Simulation summary

At the r2SCAN level, Mn segregated at the Σ5 (210)[001] symmetric tilt grain boundary in fcc Cu (X_Cu substitutional at the GB, distance to GB plane 2.6 Å, one X atom per 0.86 nm²) (remark: this method missed its lab check) shows a dopant or impurity segregation energy, bulk Cu substitutional site as zero (negative if trapped) of -0.05 eV.